First-principles data

[r2SCAN+U] Ca₃Cu₂O₅ [Immm]: volume = 12 Å³/atom
[HSEsol] BaPbHf2S6 [P21/m]: volume = 23 Å³/atom
[r2SCAN] CaCoRhO₄ [Pnma]: volume = 10 Å³/atom
[rev-vdW-DF2] dichlorine monoxide (Cl₂O) [Imm2]: volume = 24 Å³/atom